Calculations on ordered AuIn$_{0.5}$Ga$_{0.5}$O$_2$ (space group P$\bar{3}$m1, #164) with AMSET without the carriers' screening of phonons (r2SCAN's bands fitted to HSE06's, with spin-orbit coupling) yield a Seebeck coefficient with 10¹⁹ holes per cm³ at 600 K by AMSET of 488 μV/K, a rate at which polar phonons scatter holes in the pure crystal at 600 K of 139.0 per ps and a share of polar phonons in the pure crystal's scattering of holes at 600 K of 85 %.

With AMSET without the carriers' screening of phonons (r2SCAN's bands fitted to HSE06's, without spin-orbit coupling), we obtain for Ba$_2$InO$_3$I (space group P4/nmm, #129) (temperature: 600, bands: hse06, carriers: holes, doping: 19) a Seebeck coefficient with 10¹⁹ holes per cm³ at 600 K by AMSET of 470 μV/K, a peak power factor with holes at 600 K by AMSET of 2.4 μW/(cm K²), a peak power factor with holes at 600 K by AMSET along the best axis of 3.6 μW/(cm K²), a ratio of the best axis's peak power factor with holes at 600 K by AMSET to the worst axis's at that doping of 19.2 and a peak figure of merit with holes at 600 K for an assumed lattice of 0.13.

With AMSET without the carriers' screening of phonons (r2SCAN's bands fitted to HSE06's, with spin-orbit coupling), we obtain for β-GaSe (space group P63/mmc) a Seebeck coefficient with 10¹⁹ holes per cm³ at 600 K by AMSET of 313 μV/K and a rate at which polar phonons scatter holes in the pure crystal at 600 K of 95.4 per ps.

Calculations on ScB$_3$O$_6$ (space group C2, #5) with AMSET without the carriers' screening of phonons (r2SCAN's bands fitted to HSE06's, with spin-orbit coupling) yield a Seebeck coefficient with 10¹⁹ holes per cm³ at 600 K by AMSET of 457 μV/K, a rate at which polar phonons scatter holes in the pure crystal at 600 K of 617.6 per ps, a share of polar phonons in the pure crystal's scattering of holes at 600 K of 86 %, a ratio of the best axis's peak power factor with holes at 600 K by AMSET to the worst axis's at that doping of 2.4 and a conductivity with 10¹⁹ holes per cm³ at 600 K by AMSET of 1 S/cm.

With AMSET without the carriers' screening of phonons (r2SCAN's bands fitted to HSE06's, without spin-orbit coupling), we obtain for chalcopyrite AgGaSe$_2$ (temperature: 600, bands: hse06, carriers: holes, doping: 19) a Seebeck coefficient with 10¹⁹ holes per cm³ at 600 K by AMSET of 426 μV/K, a peak power factor with holes at 600 K by AMSET of 12.3 μW/(cm K²), a peak power factor with holes at 600 K by AMSET along the best axis of 13.0 μW/(cm K²), a ratio of the best axis's peak power factor with holes at 600 K by AMSET to the worst axis's at that doping of 1.2 and a peak figure of merit with holes at 600 K for an assumed lattice of 0.47.